Computed values

Q: What does RPBE//rev-vdW-DF2 give for the elementary step RhO(CH2CHCH2)* + * → Rh(CH2CHCH2)* + O* on Rh(100) (remark: this method puts whole depositions too far uphill)?
A: The reaction energy with each species adsorbed separately is -0.18 eV.

Task: estimate the PBEsol on rescaled RPBE geometries result for interstitial B in Ni [Fm-3m] (ferromagnetic, under 1 bar each of B2H6 and H2, if no compound forms) (remark: the same calculation in RPBE missed its lab check on heats of solution; beyond the dilute limit, so only a formal value).
Answer: log10 of the boron solubility (atoms per host atom) at 100 °C 4.6, log10 of the boron solubility (atoms per host atom) at 400 °C 4.8 and log10 of the boron solubility (atoms per host atom) at 800 °C 5.0

Task: estimate the DD-PBE0 on HSE06 geometries result for Fe on Ga's site in β-Ga2O3 [C2/m] (charge -1, spin 2, on the Ga site with 6 O at a mean 2.00 Å, about Cs symmetry, nucleus: O with 2 Ga at 1.80 to 1.89 Å and 1 Fe at 2.08 Å, 2.08 Å from the atom with the most spin, mean of 2 alike).
Answer: ¹⁷O isotropic hyperfine coupling constant -11.2 MHz, anisotropic ¹⁷O hyperfine coupling constant b (A∥ = a + 2b) -1.73 MHz, nuclear quadrupole coupling constant of ¹⁷O -4.50 MHz and site spin magnetisation (Voronoi-cell integration) 0.045 electrons

Q: What does r²SCAN give for a Ga atom (bonded to 5 O; 2.59 Å from the defect) at interstitial H (charge -1; as a hydroxyl; nearest metals Ga at 2.5 Å, Ga at 2.5 Å, Ga at 2.6 Å, Ga at 2.6 Å and Ga at 3.0 Å) in amorphous In-Ga oxide (In:Ga = 1:5) (remark: such values missed their lab check; a learned potential made the glass; metals trap two of the electrons, and in HSE06 such forms are almost never as stable as charge +1)?
A: The C_Q (e²qQ/h) of ⁷¹Ga is -16.6 MHz and the EFG asymmetry parameter η is 0.44.

Q: What does HSE06 ΔSCF on r²SCAN+rVV10 geometries give for a C atom (in C11H20O2; bonded to 3 H and C; one of 6 alike) of reacted 2,2,6,6-tetramethyl-3,5-heptanedione (enol) (inserted into a surface Si-N bond) on Si3N4 (amorphous, 4.3 NH2 + 4.3 NH per nm²) (coverage 0.43 per nm²) (remark: its lab check passed, but had no case like this; one small patch, and a learned potential made the glass; the surface is metastable, as it has a lower form; other products may be lower)?
A: The BE(C 1s) relative to E_vac of the surface prior to adsorption (single-line experimental calibration) is 288.63 eV.

Task: estimate the r²SCAN + Landauer transport result for the fcc Cu Σ9 (114)[1-10] symmetrical tilt grain boundary containing P (substituting for Cu, 3.69 solute atoms per nm²) (remark: this method missed its lab check on pure metals' clean boundaries; a lower structure may exist; may not be converged).
Answer: RA_doped − RA_clean 0.266 fΩ m², area-specific resistance 0.384 fΩ m², mean electron reflectance 30.3 % and ballistic Landauer conductance per unit area 0.7889 ×10¹⁵ S/m²

Task: estimate the r²SCAN on r²SCAN+rVV10 geometries result for the reaction Si-C + CH3OH → Si-OCH3 + H-C of one molecule with one Si-C bond in amorphous SiOCN with 11% H (modelled as Si40O40N18C10H14) (at one 1.88 Å bond picked as typical, with the attacked Si bonded to 2 O, 1 N and 1 C, and the leaving C to 2 H and 2 Si at angles of 106°, 106° and 129° to the bond) (remark: the same calculation in r2SCAN+rVV10 missed its lab check on reaction energies; the glass is a bond-switching model).
Answer: product-state energy with the free molecule plus empty glass as the zero of energy (negative = more stable) 0.70 eV

Q: What does HISS give for O interstitial near the amorphous Al2O3/amorphous SiO2 interface (2.7 Å into the amorphous Al2O3 from interface 1, bonded to 1 Al + 1 Si at charge 0, bonded to 3 Al at charge -2) (remark: one site in one model; shallow levels aren't counted; includes a wider rearrangement of the stack; the defect moves or rebonds away from this site)?
A: The stable charge state at the VBM of amorphous Al2O3 is 0.00 e and the stable defect charge for the Fermi level at the bottom of the conduction band of amorphous Al2O3 is -2 e.